Task: estimate the HSE06 result for rhombohedral rubidium lithium plutonium chloride (RbLi₂PuCl₆) [R3̄].
Answer: computed electronic band gap 3.64 eV